B3LYP-D4/C-PCM with no outer waters run on aqueous [Cu(C3H3O4)(H2O)4]⁺, square pyramidal, doublet, ligand bound by 1 carboxyl O, protonated at carboxyl O; ligand, in any protonation state: malonate finished: largest harmonic wavenumber = 3813 1/cm
r2SCAN run on one La atom dissolved in the fluorosilicate dielectric (SiOF) with 7% F, energetically preferred site of each cell, arithmetic mean over cells (remark: not checked against measurements; the glass is a bond-switching model) finished: (3+/+) thermodynamic transition level above the valence band edge = 2.36 eV, (+/0) thermodynamic transition level above the valence band edge = 5.14 eV